First-principles data

Pd2InSb (P21/c, No. 14), (001) face, 6.1 Å thick / r²SCAN / work function 4.30 eV
Cu3GeO4, thin (010)-oriented layer, ~11 Å thick, indexed on the ordered crystal's axes / r²SCAN / work function 5.03 eV
VCr4Al, thin (101)-oriented layer, ~8 Å thick / r²SCAN (remark: doubtful) / work function 4.05 eV
AlB2-type CrB2 (P6/mmm), (10-11) surface, 7.7 Å film / PBEsol / work function 5.13 eV [measured: CrB2 (P6/mmm): work function 3.2 eV (298 K)]
Be6NiZn (R-3m, No. 166), (11-20) face, 9.2 Å thick / r2SCAN+rVV10 / work function 5.13 eV
K2NaZnF6 (Fm-3m, No. 225), (110) face, 8.8 Å thick / PBEsol / work function 7.59 eV
Ti5In2Sn (I4/mmm), (100) surface, 8.3 Å film / PBEsol / work function 4.22 eV
Sc3RhAl3Si2 (P-62m, No. 189), (10-10) face, 5.7 Å thick / HSE06 / work function 3.59 eV
Bi2AsTe (R-3m, No. 166), (10-10) face, 3.9 Å thick / HSE06 (remark: doubtful) / work function 4.79 eV
TaWS3Se (Pm, No. 6), 2D slab, 1 monolayer / HSE06+D3(BJ) (remark: doubtful) / work function 5.71 eV
Mg4AgGa5 (P4/mmm, No. 123), (101) face, 8.9 Å thick / HSE06 (remark: doubtful: the cells may differ in a second way, such as a distortion that only some of them made, so their differences needn't come from the stated change) / work function 3.87 eV
CoPt2 (Cmcm), (001) surface, 7.6 Å film / optPBE-vdW / work function 5.50 eV